First-principles data

r2SCAN+rVV10 predicts that SnTc₃As₆ [Cmce, orthorhombic] (remark: without LO-TO splitting) has an ω_max(Γ) of 328 1/cm.
r2SCAN+rVV10 gives PbBe₂P₂O₈ [P2₁/c, monoclinic] (remark: without LO-TO splitting) an ω_max(Γ) of 1191 1/cm.
r2SCAN+rVV10 gives ThSnO3 [P4/nmm] (remark: without LO-TO splitting) an ω_max(Γ) of 575 1/cm.
r2SCAN predicts that NbKTeO₆ [Pnma, orthorhombic] (remark: without LO-TO splitting) has an ω_max(Γ) of 917 1/cm.
r2SCAN predicts that VScCa₂O₆ [R3, rhombohedral] (remark: without LO-TO splitting) has an ω_max(Γ) of 806 1/cm.
r2SCAN predicts that YB₃O₆ [P6̄c2, hexagonal] (remark: without LO-TO splitting) has an ω_max(Γ) of 1535 1/cm.
r2SCAN+rVV10 gives InNaTe₂ [I4/mcm, tetragonal] (remark: without LO-TO splitting) an ω_max(Γ) of 194 1/cm.
r2SCAN+rVV10 predicts that HgTe₂O₅ [P2₁, monoclinic] (remark: without LO-TO splitting) has an ω_max(Γ) of 760 1/cm.